1. Sr2TaO4 (space group I4/mmm), (100) surface, 10.0 Å film: hybrid DFT (HSE06) (remark: doubtful: it includes the strain energy of another functional's geometry) surface energy γ 0.87 J m-2
2. Sr2GeN2 (space group Cmce), (110) surface, 9.7 Å film: r2SCAN+rVV10 surface energy γ 0.99 J m-2
3. Mn2Ni4Zn3 (100) surface (space group C2/m), 11.2 Å thick layer: hybrid DFT (HSE06) (remark: doubtful: it includes the strain energy of another functional's geometry) surface energy γ 1.50 J m-2
4. YScAs (space group P4/nmm), (100) surface, 10.2 Å film: MACE-MPA-0 (machine-learned potential) surface energy γ 1.08 J m-2
5. Mg3VRh4 (110) surface (space group P4/mmm), 10.8 Å thick layer: SCAN+rVV10 (remark: doubtful: it includes the strain energy of another functional's geometry) surface energy γ 2.03 J m-2
6. ZrCoGa2 (001) surface (space group Cmcm), 9.5 Å thick layer: GAM (remark: doubtful: it includes the strain energy of another functional's geometry) surface energy γ 2.08 J m-2
7. Ti2Te (110) surface (space group I4/mmm), 12.3 Å thick layer: mBEEF (remark: doubtful: it includes the strain energy of another functional's geometry) surface energy γ 1.14 J m-2
8. YbFe2 (space group P63/mmc), (10-10) surface, 8.6 Å film: PET-OMat-S (machine-learned potential) surface energy γ 1.31 J m-2
9. RhCo2Ni2Al5 (101) surface (space group P4/mmm), 11.2 Å thick layer: DFT (r2SCAN) (remark: doubtful) surface energy γ 2.54 J m-2
10. BaAuSn (11-20) surface (space group P63/mmc), 4.7 Å thick layer: DFT (r2SCAN) surface energy γ 0.65 J m-2
11. BaCaPt (100) surface (space group P4/nmm), 11.8 Å thick layer: optPBE-vdW (remark: doubtful: it includes the strain energy of another functional's geometry) surface energy γ 0.52 J m-2
12. TiRhP (space group P-62m), (10-10) surface, 10.8 Å film: HSEsol (remark: doubtful: it includes the strain energy of another functional's geometry) surface energy γ 2.71 J m-2
13. SrNiSi2 (11-20) surface (space group R3m), 5.8 Å thick layer: hybrid DFT (HSE06) (remark: doubtful: it includes the strain energy of another functional's geometry) surface energy γ 0.93 J m-2
14. FePd3Au (001) surface (space group C2/c), 9.0 Å thick layer: EAM (force field) surface energy γ 1.44 J m-2
15. Cd2SeTe (100) surface (space group P4/nmm), 4.2 Å thick layer: DFT (r2SCAN) surface energy γ 0.30 J m-2
16. SrPt4Ga2 (space group P42/mnm), (001) surface, 10.0 Å film: optB88-vdW (remark: doubtful: it includes the strain energy of another functional's geometry) surface energy γ 1.57 J m-2
17. inverse Heusler Fe2CoGe (110) surface, 4.0 Å thick layer: hybrid DFT (HSE06) (remark: doubtful: it includes the strain energy of another functional's geometry) surface energy γ 1.25 J m-2
18. Cr3B2 (space group P4/mbm), (101) surface, 5.1 Å film: SevenNet-l3i5 (machine-learned potential) surface energy γ 4.28 J m-2
19. Mn5Fe2Ni3 (space group P4/mmm), (110) surface, 8.1 Å film: DFT (PBEsol) (remark: doubtful) surface energy γ 2.26 J m-2
20. MgPb4S4Se (100) surface (space group Imm2), 8.1 Å thick layer: revTPSS (remark: doubtful: it includes the strain energy of another functional's geometry) surface energy γ 0.44 J m-2
21. MnFeNiGa (space group F-43m), (110) surface, 8.0 Å film: hybrid DFT (HSE06) (remark: doubtful: it includes the strain energy of another functional's geometry) surface energy γ 0.80 J m-2
22. MnCo4Ga5 (110) surface (space group P4/mmm), 7.9 Å thick layer: hybrid DFT (HSE06) (remark: doubtful: it includes the strain energy of another functional's geometry) surface energy γ 0.89 J m-2
23. SrLaIr2Ge4 (space group Amm2), (010) surface, 11.0 Å film: optB88-vdW (remark: doubtful: it includes the strain energy of another functional's geometry) surface energy γ 1.29 J m-2
24. LaN2 (space group C2/c), (010) surface, 4.1 Å film: hybrid DFT (HSE06) (remark: doubtful: it includes the strain energy of another functional's geometry) surface energy γ 1.12 J m-2